DFT results

methylated amorphous SiO2 (a model of SiOCH), with 2.8 Si-CH3 and 1.4 OH per nm², reaction O-H* + Mo(NMe2)4 → O-Mo(NMe2)3* + HNMe2 (Mo(NMe2)4 = tetrakis(dimethylamido)molybdenum), 1.45 nm² cell, gas at 10 Pa by transition-state theory on optB88-vdW//r²SCAN+rVV10 (remark: r2SCAN+rVV10 missed its lab check on sticking probabilities; one patch of a glass that a learned potential made; the slab may have a lower form) => Arrhenius activation energy of the surface reaction starting from the adsorbed state at 250 °C 0.05 eV, log10(k/s⁻¹) from the adsorbed state at 250 °C 11.6, log10 γ (γ = reaction probability per collision) at 250 °C 0.0